| Formula | Space group | Case | Theory | Remark | Substitution energy [eV] |
|---|---|---|---|---|---|
| PtNiCuAl3 | P3m1 | Ag_Cu, 1 in 6 | r²SCAN | - | 0.81 |
| CoSn2 | I4/mcm | Zn substituting for Co, 1 in 8 | r²SCAN | - | 0.42 |
| Fe2O3 | R-3c | Co_Fe, 1 in 16 | GGA-PBEsol | doubtful: the cells may be in different spin or electronic states, so their differences needn't come from the stated change | 0.41 |
| Ba2AgIn2 | C2/m | Tl_In (3-fold site), 1 in 12 | GGA-PBEsol | - | 0.13 |